DFT results

According to PBE0-D3(BJ)/SMD//B3LYP-D4, the aqueous cleavage of the Zn-O bond of Zn(OH)(H2O)2-OGa(OH)2(H2O) (a cluster model of an oxide of In, Ga, Zn or Sn, such as IGZO or ITO) by water (pure-water hydrolysis, 3 explicit water molecules added) (remark: this method missed its lab check; the metal has fewer neighbors than in many solids, so may react far more easily than its film; the metal may hold too few waters; ωB97M-V's barriers on metals are below measured ones; forms with a further bridge, which can be much lower, were left out) has a Gibbs free energy barrier at 25 °C (largest rise from the reactants or any preceding minimum) of 38.5 kJ/mol and a common logarithm of the transition-state theory (TST) rate per bond per second in pure water at 25 °C of 6.1.